DFT results

formula; symmetry; system; functional; remark; mean density of states in a window of roughly ±0.4 eV centred on E_F [states/eV per atom]
orthorhombic Sr₂MgRh₄As₃; #21; ruthenium at the rhodium position (site 2 of 3), 1 in every 12 substituted; r2SCAN+SOC; -; 0.509
cubic CaPb₃; #221; -; LAK; doubtful; 0.520